Computed values

A Ta–N defect pair (TaZr–NO) in baddeleyite (O$_{2}$Zr) was studied in r²SCAN, where its complex binding energy (positive if bound) for N$_\text{O}^{+4}$ + Ta$_\text{Zr}^{+1}$ → (N$_\text{O}$-Ta$_\text{Zr}$)$^{+5}$ equals -0.74 eV, its complex binding energy (positive if bound) for N$_\text{O}^{+2}$ + Ta$_\text{Zr}^{+1}$ → (N$_\text{O}$-Ta$_\text{Zr}$)$^{+3}$ equals -0.22 eV, its complex binding energy (positive if bound) for N$_\text{O}^{-1}$ + Ta$_\text{Zr}^{+1}$ → (N$_\text{O}$-Ta$_\text{Zr}$)$^{0}$ equals 0.49 eV and its complex binding energy (positive if bound) for N$_\text{O}^{-1}$ + Ta$_\text{Zr}^{0}$ → (N$_\text{O}$-Ta$_\text{Zr}$)$^{-1}$ equals 0.17 eV.
A H–vacancy defect pair (H$_\text{i}$–V$_\text{Al}$) in α-Al$_{2}$O$_{3}$ was studied in PBE0 (remark: the host may rearrange around v_Al–H_i(+1); v_Al can rearrange into a lower defect), where its complex binding energy (positive if bound) for V$_\text{Al}^{0}$ + H$_\text{i}^{+1}$ → (V$_\text{Al}$-H$_\text{i}$)$^{+1}$ equals 1.86 eV.
A H–vacancy defect pair (H$_\text{i}$–V$_\text{Si}$) in sinoite (N$_{2}$OSi$_{2}$) was studied in HSE (remark: v_Si–H_i(-3) may not be converged; v_Si(-4) may not be converged; v_Si can rearrange into a lower defect), where its complex binding energy (positive if bound) for E$_{F}$ at the CBM equals -0.26 eV.
F on O's site next to P on Si's site in HfSiO4 (space group I41/amd) was studied in r²SCAN (remark: the host may rearrange around F_O(-1)), where its complex binding energy (positive if bound) for F$_\text{O}^{-1}$ + P$_\text{Si}^{+1}$ → (F$_\text{O}$-P$_\text{Si}$)$^{0}$ equals 2.11 eV.